First-principles data

| Compound | Symmetry | Theory | Result |
|---|---|---|---|
| NiPt | P4/nmm | DFT-r2SCAN | interband ε2 at 3 eV 12; interband ε2 at 5 eV 5.2 |
| Sn7In2Ba3 | R-3m | DFT-r2SCAN | interband ε2 at 3 eV 11; interband ε2 at 5 eV 3.8 |
| Au2YSr2 | P4/mbm | DFT-r2SCAN | interband ε2 at 0.5 eV 51; interband ε2 at 0.75 eV 44; interband ε2 at 1 eV 39; interband ε2 at 1.25 eV 30; interband ε2 at 1.5 eV 25; interband ε2 at 2 eV 11 |
| Au2Pd3Mg | Cmmm | DFT-r2SCAN | interband ε2 at 3 eV 10; interband ε2 at 5 eV 4.9 |
| HfCuGe2 | P4/nmm | DFT-r2SCAN | interband ε2 at 0.5 eV 40; interband ε2 at 0.75 eV 27; interband ε2 at 1 eV 31; interband ε2 at 1.25 eV 34; interband ε2 at 1.5 eV 26; interband ε2 at 2 eV 23 |
| Pd2RhFe3 | Cmmm | DFT-r2SCAN | interband ε2 at 0.5 eV 34; interband ε2 at 0.75 eV 18; interband ε2 at 1 eV 16; interband ε2 at 1.25 eV 22; interband ε2 at 1.5 eV 28; interband ε2 at 2 eV 28 |
| Zn5La | P6/mmm | DFT-r2SCAN | interband ε2 at 3 eV 13; interband ε2 at 5 eV 7.6 |
| PdNiSrAs2 | I4/mmm | DFT-r2SCAN | interband ε2 at 0.5 eV 44; interband ε2 at 0.75 eV 39; interband ε2 at 1 eV 28; interband ε2 at 1.25 eV 21; interband ε2 at 1.5 eV 17; interband ε2 at 2 eV 13 |
| Nb2WRh9 | P4/mmm | DFT-r2SCAN | interband ε2 at 0.5 eV 14; interband ε2 at 0.75 eV 37; interband ε2 at 1 eV 46; interband ε2 at 1.25 eV 38; interband ε2 at 1.5 eV 53; interband ε2 at 2 eV 44 |
| In4PdRhBa2 | Amm2 | DFT-r2SCAN | interband ε2 at 3 eV 11; interband ε2 at 5 eV 4.4 |
| SnAu4Mg2 | C2/m | DFT-r2SCAN | interband ε2 at 0.5 eV 119; interband ε2 at 0.75 eV 95; interband ε2 at 1 eV 64; interband ε2 at 1.25 eV 42; interband ε2 at 1.5 eV 32; interband ε2 at 2 eV 21 |
| Bi2ZnPt7P2 | I4/mmm | DFT-r2SCAN | interband ε2 at 3 eV 12; interband ε2 at 5 eV 6.0 |
| Zn2NiLa | R3m | DFT-r2SCAN | interband ε2 at 3 eV 11; interband ε2 at 5 eV 6.1 |
| Al5Ni6Ti | Immm | DFT-r2SCAN | interband ε2 at 3 eV 11; interband ε2 at 5 eV 9.2 |
| Ni7Ca3C2 | R-3m | DFT-r2SCAN | interband ε2 at 3 eV 11; interband ε2 at 5 eV 6.4 |
| CuPdHfSc | F-43m | DFT-r2SCAN | interband ε2 at 3 eV 5.6; interband ε2 at 5 eV 9.2 |
| Mg3Li12Si4 | I-43d | DFT-r2SCAN | interband ε2 at 3 eV 15; interband ε2 at 5 eV 5.3 |
| SnNi7P2 | I4/mmm | DFT-r2SCAN | interband ε2 at 0.5 eV 56; interband ε2 at 0.75 eV 52; interband ε2 at 1 eV 37; interband ε2 at 1.25 eV 31; interband ε2 at 1.5 eV 24; interband ε2 at 2 eV 16 |
| Al2Zn3Sr2 | C2/m | DFT-r2SCAN | interband ε2 at 3 eV 8.7; interband ε2 at 5 eV 4.7 |
| SnBaSb | P4/nmm | r2SCAN+rVV10 | interband ε2 at 3 eV 7.9; interband ε2 at 5 eV 7.4 |
| Ir5Ru3 | Pmm2 | DFT-r2SCAN | interband ε2 at 0.5 eV 162; interband ε2 at 0.75 eV 69; interband ε2 at 1 eV 46; interband ε2 at 1.25 eV 44; interband ε2 at 1.5 eV 39; interband ε2 at 2 eV 38 |
| Ni2Sr3As4 | C2/m | DFT-r2SCAN | interband ε2 at 3 eV 7.7; interband ε2 at 5 eV 6.8 |
| Al3Zn3Ba | P2_1/m | DFT-r2SCAN | interband ε2 at 0.5 eV 105; interband ε2 at 0.75 eV 63; interband ε2 at 1 eV 44; interband ε2 at 1.25 eV 40; interband ε2 at 1.5 eV 37; interband ε2 at 2 eV 29 |
| ZrLuGe4 | Amm2 | DFT-r2SCAN | interband ε2 at 3 eV 18; interband ε2 at 5 eV 12 |
| AuPt4Sr2As3 | P-4m2 | DFT-r2SCAN | interband ε2 at 0.5 eV 31; interband ε2 at 0.75 eV 26; interband ε2 at 1 eV 19; interband ε2 at 1.25 eV 16; interband ε2 at 1.5 eV 15; interband ε2 at 2 eV 17 |
| CuMgSrGe2 | I-4m2 | DFT-r2SCAN | interband ε2 at 0.5 eV 8.9; interband ε2 at 0.75 eV 9.3; interband ε2 at 1 eV 11; interband ε2 at 1.25 eV 9.5; interband ε2 at 1.5 eV 14; interband ε2 at 2 eV 14 |
| PdCoTiZr | P4mm | DFT-r2SCAN | interband ε2 at 3 eV 16; interband ε2 at 5 eV 11 |
| Al16Ir7Ti6 | Fm-3m | DFT-r2SCAN | interband ε2 at 3 eV 9.9; interband ε2 at 5 eV 7.8 |
| Cu2Ir | P-3m1 | DFT-r2SCAN | interband ε2 at 0.5 eV 36; interband ε2 at 0.75 eV 40; interband ε2 at 1 eV 34; interband ε2 at 1.25 eV 29; interband ε2 at 1.5 eV 30; interband ε2 at 2 eV 26 |
| Pd4CaSr2Sb3 | P-4m2 | DFT-r2SCAN | interband ε2 at 3 eV 10; interband ε2 at 5 eV 5.7 |
| Ga2ZnRuSr | P4/mmm | DFT-r2SCAN | interband ε2 at 3 eV 15; interband ε2 at 5 eV 8.6 |
| Ga3PdCo2 | P4/mmm | DFT-r2SCAN | interband ε2 at 3 eV 11; interband ε2 at 5 eV 10 |